DFT results

Task: estimate the r2SCAN result for tetragonal Sr₂AlNbO₆ (strontium aluminum niobate) [P4/mmm, no. 123] (lattice parameters set to Sr₂ScNbO₆ values).
Answer: mean NN distance 2.146 Å and avg. NN distance at the Al site (6 neighbors) 2.038 Å

Q: What does SCAN give for stishovite (SiO2) [P42/mnm] (remark: doubtful: it includes the strain energy of another functional's geometry)?
A: The energy relative to the P3121 phase is 114.6 meV per atom.

Task: estimate the optB88-vdW result for orthorhombic GaAlPSb [Pmm2, no. 25].
Answer: cell volume per atom 25.3 Å³ per atom

Q: What does PBEsol give for rhombohedral Mn₂NiCuSb₂ [R3m, no. 160] (+1.6% strain along [0001], no Poisson relaxation)?
A: The electronic DOS in a window of about ±0.2 eV centered on the Fermi energy is 0.382 states/eV per atom, the spin polarisation near the Fermi level is -1.58 %, the highest spin magnetic moment among all atomic sites is 3.879 μB, the ΔE vs. the undeformed cell is 2.073 meV per atom and the uniaxial stress σ (positive in tension) is 2.608 GPa.